DFT results

orthorhombic MnCoSi [Pnma], +3% biaxial strain in the (001) plane, other dimensions held | PBEsol+DMFT | largest lasting moment of a d shell in the paramagnet 2.944 μB | largest instantaneous moment of a d shell 3.236 μB
RbCuF6 [R-3m] | PBEsol+DMFT | largest lasting moment of a d shell in the paramagnet 0.044 μB | largest instantaneous moment of a d shell 1.104 μB